Calculated properties

1. Zn2AgSr5 (I4/mcm): r2SCAN net moment 0.0 μB/atom
2. NpFrBr6 (R-3m): r2SCAN+rVV10 net moment 0.0 μB/atom
3. NbBa2O4 (P21/c): r2SCAN net moment 0.0 μB/atom
4. NiNa3F6 (P21/c): r2SCAN+U net moment 0.1 μB/atom
5. Ti2TaO6 (P42nm): r2SCAN+U net moment 0.0 μB/atom
6. GaZn2Ba3 (C2/c): r2SCAN net moment 0.0 μB/atom
7. NiTaBaS3 (P21/m): r2SCAN net moment 0.0 μB/atom
8. Ba6In5N (R-3c): r2SCAN net moment 0.0 μB/atom
9. Y4C2Sb (Cmcm): r2SCAN net moment 0.0 μB/atom
10. Ba5Si2Bi (I4/mcm): r2SCAN net moment 0.0 μB/atom
11. YLa (P63/mmc): r2SCAN net moment 0.0 μB/atom
12. CuRhBa4 (P2/m): r2SCAN+rVV10 net moment 0.0 μB/atom
13. CaCoO5As (P212121): r2SCAN+U net moment 0.0 μB/atom
14. Pt5V3 (P4/mmm): r2SCAN net moment 0.0 μB/atom
15. ordered LaGe0.25Si0.75 (Cm): r2SCAN net moment 0.0 μB/atom
16. FeK6F12 (R-3): r2SCAN+U net moment 0.1 μB/atom